Simulation summary

Compound  Space group  System  experiment  Theory  Remark  Result
Pt2NiIrAl6  P3m1, trigonal  -  -  optPBE-vdW  -  DOS within ~0.2 eV of E_F 0.287 states/eV per atom
1T-NbTe2  -  uniaxial strain ε = -2.4% along [11-20]  -  r2SCAN  -  DOS within ~0.2 eV of E_F 0.619 states/eV per atom; mean Fermi velocity ⟨v_F⟩ 4.676 10⁵ m/s
SnHgSeTe  I-4m2, tetragonal  -  -  PBEsol  -  DOS within ~0.2 eV of E_F 0.309 states/eV per atom
Hf3CoNi2Si3  P3m1  +4.5% uniaxial strain along [0001], other dimensions held  -  r2SCAN  -  DOS within ~0.2 eV of E_F 0.613 states/eV per atom; strain energy per atom 20.62 meV atom⁻¹; uniaxial stress σ (positive in tension) 8.511 GPa
YFe2GeP  I4mm, tetragonal  +2.4% strain along the [110] axis, no transverse cell relaxation  -  PBEsol  -  DOS within ~0.2 eV of E_F 0.563 states/eV per atom; strain energy per atom 7.622 meV atom⁻¹; uniaxial stress σ (positive in tension) 7.033 GPa
Ga4N2PSb  R3m, rhombohedral  -  -  rev-vdW-DF2  -  DOS within ~0.2 eV of E_F 0.188 states/eV per atom
V2CrP6  P6/mmm, hexagonal  -  -  r2SCAN+SOC  -  DOS within ~0.2 eV of E_F 0.904 states/eV per atom
Y2Hg2In  P4/mbm, tetragonal  -  -  MS-B86bl  -  DOS within ~0.2 eV of E_F 0.592 states/eV per atom
Ru6CoAg  Pm-3, cubic  -  -  r2SCAN  -  DOS within ~0.2 eV of E_F 1.278 states/eV per atom; electron spin polarization in an energy window around E_F 5.80 %; maximum local spin moment 1.962 μB
L10 TiIr  -  -  -  PBEsol  -  DOS within ~0.2 eV of E_F 0.979 states/eV per atom; mean Fermi velocity ⟨v_F⟩ 4.312 10⁵ m/s
Ge3SiC  Cm, monoclinic  -  -  LDA  -  DOS within ~0.2 eV of E_F 0.040 states/eV per atom
Heusler Co2MnGa  -  biaxial ε_∥ = +3.6%, (001) plane  unstrained Co2MnGa (L21, Fm-3m): ordered moment = 3 μB (for Mn)  WC  -  DOS within ~0.2 eV of E_F 0.666 states/eV per atom; mean Fermi velocity ⟨v_F⟩ 1.753 10⁵ m/s; electron spin polarization in an energy window around E_F 67.56 %; maximum local spin moment 2.625 μB
Rh7Ag  Fm-3m  -1.2% biaxial strain in the (001) plane  -  HSE06  -  DOS within ~0.2 eV of E_F 0.879 states/eV per atom; strain energy per atom 4.390 meV atom⁻¹; mean in-plane stress σ_∥ (positive = tensile) -4.496 GPa
D019 Ni3In  -  uniaxial strain ε = -0.8% along [0001]  -  r2SCAN  -  DOS within ~0.2 eV of E_F 0.826 states/eV per atom; electron spin polarization in an energy window around E_F -59.66 %; maximum local spin moment 0.318 μB; strain energy per atom 0.583 meV atom⁻¹; uniaxial stress σ (positive in tension) -1.978 GPa
LaRhAuGa2  P4/nmm, tetragonal  -  -  optPBE-vdW  -  DOS within ~0.2 eV of E_F 0.804 states/eV per atom
InGa2B2Bi5  R3m  +2.4% biaxial strain in the (0001) plane  -  r2SCAN  -  DOS within ~0.2 eV of E_F 0.172 states/eV per atom; mean in-plane stress σ_∥ (positive = tensile) 2.013 GPa
V2Au3Zn  P4/mmm, tetragonal  -  -  SOGGA11  not the ground state; doubtful  DOS within ~0.2 eV of E_F 0.971 states/eV per atom
HfTiP  P-62m, hexagonal  uniaxial strain ε = -0.5% along [11-20]  -  PBEsol  -  DOS within ~0.2 eV of E_F 0.851 states/eV per atom; strain energy per atom 0.326 meV atom⁻¹; uniaxial stress σ (positive in tension) -1.231 GPa
Mn2V3Pt2Ni3  P4/mmm, tetragonal  -  -  v2-sregTM  -  DOS within ~0.2 eV of E_F 0.904 states/eV per atom; electron spin polarization in an energy window around E_F -11.81 %; maximum local spin moment 3.374 μB
ZrTiSe4  P2/m, monoclinic  biaxially strained by -3% in the (001) plane, cell otherwise fixed  -  mBEEF  -  DOS within ~0.2 eV of E_F 0.111 states/eV per atom
Pt7Al  Fm-3m, cubic  uniaxial strain ε = +3% along [111]  -  r2SCAN  doubtful: the average over energy may be far from the value at the Fermi level itself, and can even change the other way  DOS within ~0.2 eV of E_F 1.012 states/eV per atom
Sb4SeTe5  Imm2, orthorhombic  under 4.5 GPa  -  PBEsol+D3(BJ)  -  DOS within ~0.2 eV of E_F 0.621 states/eV per atom
Cr8Co  I4/mmm  +2.4% uniaxial strain along [100], other dimensions held  -  r2SCAN  doubtful  DOS within ~0.2 eV of E_F 0.776 states/eV per atom; electron spin polarization in an energy window around E_F 17.42 %; maximum local spin moment 1.737 μB; strain energy per atom 7.623 meV atom⁻¹; uniaxial stress σ (positive in tension) 8.537 GPa
NiCu5  Cmmm, orthorhombic  under 10 GPa  -  HSE06  -  DOS within ~0.2 eV of E_F 0.233 states/eV per atom